Calculated properties

Within r2SCAN with semicore states, an O atom (bonded to 1 In, 1 Ga and 1 Zn at 1.85 to 2.12 Å) in amorphous InGaZnO4 (defect-free, quenched sample 3) (remark: such values missed their lab check; a learned potential made the glass) is found to have an electric quadrupole coupling constant C_Q of the O-17 nucleus of 5.02 MHz.

Within HSE06 on r2SCAN geometries, an O atom (bonded to 1 In, 1 Ga and 1 Zn at 1.82 to 2.04 Å) in amorphous In-Ga-Zn oxide (In:Ga:Zn = 2:1:1) (defect-free, quenched sample 7) (remark: such values missed their lab check; a learned potential made the glass) is found to have an electric quadrupole coupling constant C_Q of the O-17 nucleus of 4.89 MHz.